Simulation summary

La2Pt3Pb2Bi2 (space group P3m1); r²SCAN+rVV10; formation enthalpy: -0.79 eV per atom